The reaction O-H* + Hf(OiPr)4 → O-Hf(OiPr)3* + iPrOH (Hf(OiPr)4 = tetraisopropoxohafnium) at a full inhibitor layer of bis(dimethylamino)dimethylsilane (bound by SiMe2(NMe2)2 + H* → SiC4H12N* + C2H7N; 1.7 per nm²) on amorphous HfO2 with 6.7 OH per nm² (1.19 nm² cell) was studied in ωB97M-V//r²SCAN+rVV10 (remark: not checked against measurements; a surface atom is drawn up, over an unknown barrier; one patch of a glass that a learned potential made), where its energy change of reaction from isolated reactants to adsorbed products equals -0.53 eV and its ΔE, separated reactants → separated products equals 0.37 eV.
The reaction Hf(MeCp)2Me2 → Hf(MeCp)Me2* + MeCp* (Hf(MeCp)2Me2 = dimethylbis(methylcyclopentadienyl)hafnium) on bare TiN(100) (1.78 nm² cell) was studied in RPBE//r²SCAN+rVV10 (remark: r2SCAN+rVV10 missed its lab check on barriers), where its ΔE‡ (from the adsorbed state) equals 1.80 eV and its energy of the transition state with respect to the separated reactants equals 2.39 eV.
The reaction Mo(MeCp)(CO)2(NO) → Mo(MeCp)(CO)(NO)* + CO (Mo(MeCp)(CO)2(NO) = dicarbonyl(methylcyclopentadienyl)(nitrosyl)molybdenum) at a full inhibitor layer of acetic acid (bound by AcOH + OH* → C2H3O2* + H2O; 3.4 per nm²), less one molecule per cell, on non-crystalline SiO₂ with 4.1 surface OH groups per square nanometer (1.45 nm² surface unit cell) was studied in rev-vdW-DF2//r²SCAN+rVV10 (remark: not checked against measurements; an unconfirmed saddle; one patch of a glass that a learned potential made; the slab has a lower form), where its energy of the transition state with respect to the separated reactants equals 1.21 eV, its ΔE‡ (from the adsorbed state) equals 1.84 eV and its inhibitor-induced shift in transition-state energy (inhibited minus uninhibited surface, each at its best site) equals 0.31 eV.